With r2SCAN on HSE06 geometries, we obtain for a nearest-neighbor P_{Si}–Be_{Si} pair in 4H-carborundum (P6_3mc) (4H polytype, charge 0, spin 1/2, on the hexagonal site of Si and the quasi-cubic site of Si, about C1 symmetry, nucleus: Si with 4 C at 1.86 to 1.90 Å, 1.86 Å from the atom with the most spin, the highest in isotropic coupling's size of 3 such) (remark: the isotropic part lacks core polarization) an isotropic ²⁹Si hyperfine coupling a of 26.8 MHz and an axial ²⁹Si hyperfine coupling b (A∥ = a + 2b) of -1.00 MHz.